At the optB88-vdW//r2SCAN+rVV10 level, the reaction RuO4 → RuO3* + O* on (110) face of molybdenum with a half monolayer of atomic oxygen adsorbed in threefold hollow positions (2×1 periodicity) (1.12 nm² supercell) (remark: r2SCAN+rVV10 missed its lab check on barriers; a higher saddle may lie on the way; includes a rearrangement of the surface; other bonds change too; the adsorbed molecule has a nearly broken bond) shows an E_a from the adsorbed state of 0.41 eV.